Computed values

When AlH(CH3) on NiAl(110) with mixed Al/Ni termination and a Me-amd precoverage of 3.0 per nm² (1.64 nm² cell, Me-amd: N,N'-dimethylacetamidinate) is calculated with rev-vdW-DF2, the shortest bond from adsorbate Al to surface Ni is 2.37 Å, the shortest bond from adsorbate Al to surface Al is 2.72 Å, the shortest bond from adsorbate H to surface Ni is 1.58 Å, the Al-C bond length within the adsorbate is 2.00 Å, the C-H bond length within the adsorbate is 1.10 Å and the Al-H bond length within the adsorbate is 1.83 Å.